According to r2SCAN, v_{Se}-Li_{Zn} in zinc-blende ZnSe (charge +1, C3v symmetry) (remark: the structure may be metastable in r2SCAN) has a mean bond length d_Li–Se from the defect Li to its 3 nearest Se atoms (64-atom host supercell, 1×1×1 k-mesh) of 2.421 angstrom and a net spin magnetic moment of 0 Bohr magnetons.
According to r2SCAN, an In atom (bonded to 6 O; 3.18 Å from the defect) at interstitial H (charge -1; as H on metal; nearest metals Ga at 1.6 Å, Ga at 2.3 Å, Ga at 2.4 Å, Ga at 2.9 Å and In at 3.2 Å) in amorphous InGaO_x (In/Ga = 1/5) (remark: such values missed their lab check, which had only other elements; a learned potential made the glass; usually not the lowest form at this charge) has a ¹¹⁵In NQCC (C_Q) of 226 MHz and an asymmetry η_Q of the quadrupole coupling tensor of 0.38.
According to HSE06 on r²SCAN geometries, an O atom (bonded to 2 In, 1 Ga and 1 Zn at 1.88 to 2.65 Å) in amorphous mixed oxide of indium, gallium and zinc in the atomic proportions 3:2:1 (defect-free, quenched sample 6) (remark: such values missed their lab check; a learned potential made the glass) has an oxygen-17 quadrupolar coupling C_Q of 4.63 MHz.
At the HSE06 ΔSCF on r²SCAN+rVV10 geometries level, a Cl atom (in Cl5W; bonded to W; Cl-W 2.34 Å) of reacted WCl6 (split into Cl5W (on Hf and O) and Cl (on Hf)) on clean monoclinic HfO2(-111) surface (coverage 0.76 per nm²) (remark: its lab check passed, but had no case like this; other products may be lower; less sure, as electrons probably drifted into a level that the hole pulls down) shows a Cl 2p3/2 core ionization energy (relative to the vacuum level of the surface with no adsorbate, calibrated using one experimental peak) of 203.83 eV.